Computed values

With HSE, we obtain for B on N's site in BN (F-43m) (charge -1, spin 1/2, about C3v symmetry, nucleus: B with 3 N at 1.55 Å and 1 B at 1.73 Å, 1.73 Å from the atom with the most spin) a ¹¹B quadrupolar coupling constant CQ of 0.05 MHz, a net spin within the atom's Voronoi cell of 0.315 electrons, an integrated s spin density inside the atomic PAW sphere of 0.043 electrons and an atomic p spin population ρp (PAW sphere) of 0.210 electrons.